DFT-r2SCAN predicts that CrNiSi₂ [No. 4] has a ρ of 6.04 g/cm³, a decomposition energy (negative if stable) of 91 meV atom⁻¹, an E_coh of 4.66 eV/atom and a total DOS at the Fermi energy of 0.28 per eV per atom.

DFT-HSE06 predicts that beryllium phosphorus nitride [No. 122] has an E_f of -0.65 eV/atom.

r²SCAN+rVV10 gives VCu₃P₂ [No. 11] a maximum on-site magnetic moment of 1.78 μ_B, a μ_0M_s of 0.31 T, an absolute value of the spin polarization at E_F of 56 % and an energy by which FM order is favored over the best competing order of 16 meV per magnetic atom.

DFT-r2SCAN gives TaMnRu₂ [No. 225] an average volume per atom of 14.8 Å³ per atom.

DFT-r2SCAN gives CdGa₂ZrO₆ [No. 15] an E_f of -2.36 eV/atom.

r²SCAN+rVV10 predicts that WNi₃P₅ [No. 31] has a net magnetic moment μ of 0.00 μB per atom.

DFT-r2SCAN gives Be₁₁CN₆ [No. 146] an average volume per atom of 6.8 Å³ per atom.

DFT-r2SCAN gives YSc4N5 [P-3m1] a computed smallest direct band-gap energy E_g,dir of 0.70 eV.

r²SCAN+rVV10 gives the (100) surface of W3Se6S4 [C2] a surface formation energy of 1.41 J/m².

r²SCAN+rVV10 gives MgGaAlSnAs₄ [No. 82] an average volume per atom of 24.9 Å³ per atom.

DFT-r2SCAN predicts that BaFe₂GeSe₆ [No. 1] has a ρ of 4.98 g/cm³, a decomposition energy (negative if stable) of 37 meV atom⁻¹ and an E_coh of 3.82 eV/atom.

r²SCAN+U gives Ba₂NiPdO₅ [No. 10] (remark: the magnetic order is undecided) a maximum on-site magnetic moment of 0.84 μ_B, a μ_0M_s of 0.03 T, an absolute value of the spin polarization at E_F of 79 % and an energy by which FM order is favored over the best competing order of 0.0 meV per magnetic atom.